optB86b-vdW on r2SCAN geometries run on NbC (Fm-3m), Os on C's site (remark: not checked against measurements) finished: defect formation energy of dissolved Os, carbon chemical potential from diamond, Os from its bulk = 6.08 eV
r2SCAN+rVV10 run on amorphous SiO2 with 4.1 OH per nm², band of the Si-O stretch of O bonded to Mo and Si (mixed with the Si-O stretch of OH bonded to Si; 2 modes per cell) at the reacting site after the step O-H* + (O)2MoCl3* → (O)3MoCl2* + HCl (earlier: MoCl5 binds at O-H and loses Cl as HCl, then the grafted group loses Cl as HCl to another O-H), 1.5 nm² cell (remark: such values missed their lab check in r2SCAN+rVV10; one small patch, and a learned potential made the glass; the product may have lower forms) finished: intensity-weighted mean harmonic frequency = 944 cm^-1, harmonic band position after H → D exchange = 946 cm^-1
DFT-r2SCAN run on Al-doped ZnSe (F-43m, 6.9×10²⁰ cm⁻³, 3.12% of Zn sites substituted), neutral dopants in a periodic supercell, undoped r2SCAN lattice parameters, without SOC (remark: the same calculation in HSE06 missed its lab check) finished: calculated Δ(EC − EV) on doping for the host-like band edges = 0.002 eV
DD-PBE0 on HSE06 geometries run on HfO2 (Pca21), Sr on Hf's site next to Y on Hf's site, charge 0, spin 1/2, about C1 symmetry, nucleus: Sr with 8 O at 2.33 to 2.86 Å, part of the defect, 2.47 Å from the atom with the most spin (remark: a lower, rearranged state exists; the electron may be partly the host's own) finished: ⁸⁷Sr quadrupole coupling e²Qq/h = -87.3 MHz, local spin population from Voronoi analysis = 0.000 electrons
r2SCAN-D4//ωB97X-D3(BJ) run on gas-phase ion-pair formation e⁻ + InMe2(NMe2) → InMe2⁻ + NMe2⁺ (rearranged) + e⁻ (remark: not checked against measurements) finished: 0 K thermochemical threshold energy = 7.25 eV
DFT-r2SCAN run on amorphous In-Ga-Zn oxide (In:Ga:Zn = 3:2:1), Ga atom (bonded to 4 O; to 5 O without the defect; 3.00 Å from the defect) at interstitial H (charge -1; as a hydroxyl; nearest metals Ga at 2.4 Å, In at 2.7 Å, Ga at 2.8 Å, Ga at 3.0 Å and Ga at 3.0 Å) (remark: such values missed their lab check; a learned potential made the glass; metals trap two of the electrons, and in HSE06 such forms are almost never as stable as charge +1) finished: ⁷¹Ga QCC (C_Q) = 23.4 MHz, ηQ = 0.61
RPBE//rev-vdW-DF2 run on reaction SiH2I2* → SiH2I* + I* on Si-terminated tetragonal MoSi2(112) precovered with 3.6 (Cp) per nm², A = 1.65 nm² (remark: the layer rearranges into a higher form than its reference, and a lower one may exist; the search may have missed a lower arrangement of the layer) finished: ETS − E(separately adsorbed products) = 0.79 eV, transition-state energy relative to the gas-phase reactant = 2.24 eV
HISS run on H interstitial defect in the vicinity of the orthorhombic Hf0.5Zr0.5O2(100)/a-SiO2 interface, o-Hf0.5Zr0.5O2, d = 2.3 Å from interface 1, coordinated by 1 O for q = +1 and by 1 Si for q = -1 (remark: one site in one model; a metastable level in HSE06; the H stays a proton, with its electrons on the stack's own atoms; its depth differs with its charge; the same calculation in HSE06 missed its lab check) finished: Fermi energy, from the orthorhombic Hf0.5Zr0.5O2 VBM, at which charge states +1 and 0 are equally stable = 5.92 eV, Fermi energy, from the orthorhombic Hf0.5Zr0.5O2 VBM, at which charge states 0 and -1 are equally stable = 2.37 eV
r2SCAN+rVV10//rev-vdW-DF2 run on HCOOH* → HCOO* + H* on Ru(0001) already carrying 2.9 × 10¹⁴ PF3/cm², A = 1.02 nm² (remark: the same calculation in rev-vdW-DF2 missed its lab check on clean surfaces' barriers; any barrier to entering the layer is left out) finished: transition-state energy relative to the gas-phase reactant = -0.78 eV
HISS run on rutile SnO2 (P42/mnm), Re on Sn's site, net spin 2 μB at charge +1 and 3 μB at charge 0 (remark: such barriers missed their lab check, and real ones can be far lower) finished: electron capture barrier Eb (classical, CCD, initial charge state q = +1) = 0.01 eV, nonradiative electron capture barrier in the Marcus approximation, charge state +1 before capture = 0.01 eV, ΔEb for h⁺ capture (Marcus), initial charge state 0 = 0.83 eV
DFT-HSE06 run on O vacancy close to the SiO2/Si0.5Ge0.5(001) interface, with unstrained Si0.5Ge0.5, 3.1 Å from interface 1 in a-SiO2, coordinated by 2 Si (remark: one site in one model; one charge is only metastable; not converged with the cell's size; this method missed its lab check; includes rebonding) finished: mass-weighted atomic displacement on charge capture or emission, ΔQ (+2/0) = 14.2 amu^½ Å
DFT-r2SCAN run on amorphous InGaZnO4 (cooled at 3 K/ps), O atom (bonded to 1 In, 1 Ga and 2 Zn; 2.96 Å from the defect) at an O vacancy holding one H (charge -1; as H on metal; the missing O was bonded to 2 Ga and 2 Zn; nearest metals Ga at 1.6 Å, Zn at 1.7 Å, Zn at 2.0 Å, Ga at 2.5 Å and Zn at 3.4 Å) (remark: such values missed their lab check; a learned potential made the glass; it may ionize in a larger cell; metals trap two of the electrons, and in HSE06 such forms are almost never as stable as charge +1) finished: C_Q (e²qQ/h) of ¹⁷O = 2.46 MHz, ηQ = 0.35
rev-vdW-DF2 run on β-Si3N4(0001) with surface densities of 6.0 nm⁻² for NH2 and 6.0 nm⁻² for NH, band of the symmetric N-H stretch of hydrogen-bonded NH2 bonded to Hf and Si (one mode per cell) at the reacting site before the step N-HfCl3* + N2H4 → N-HfCl2(NHNH2)* + HCl (earlier: HfCl4 binds at N-H and loses Cl as HCl), simulation cell of 1.5 nm² (remark: not checked against measurements) finished: integrated IR absorption intensity per cell, polarised along the surface normal = 8.9 km/mol
r2SCAN+rVV10 run on Si0.5Ge0.5(100), with OH on each dimer's Si and H on its Ge, on alternate sides of the row, etch step (*GeH)(*Si)2Si(OH) + HF(g) + H2O(g) → (*GeH)(*Si)2SiF + H2O(g) + H2O(g) (HF replacing OH, with H2O as the proton's relay), at the Si that starts bonded to O at 1.66, Si at 2.35, Si at 2.36 and Ge at 2.47 Å, whose 1.66 Å bond breaks, 1.22 nm² cell (remark: one random arrangement of the alloy) finished: outward dipole difference per cell, μ_final − μ_initial, between the surfaces after and before the step, with any gaseous product desorbed = -0.19 e Å
DFT-r2SCAN run on orthorhombic ZrSi (Cmcm, no. 63), O–vacancy complex (O_i–V_Zr) finished: point-defect relaxation volume from a 192-site supercell calculation = 1.8 Å^3, minimum interatomic distance between the defect atom and Si = 1.79 Å, separation between the O defect and the vacancy center = 1.87 Å, Bader charge of the O defect atom = -1.50 e
DFT-r2SCAN run on monoclinic ZrO2 (P2_1/c, no. 14), baddeleyite type, a < b < c, β = 99°, shear plane (110), shear direction [001], all other σij = 0 finished: bond distance r_Zr–O (bond with the largest elongation, shear strain 12.2%) = 2.365 Å, bond distance r_Zr–O (bond with the largest elongation, shear strain 13.1%) = 2.387 Å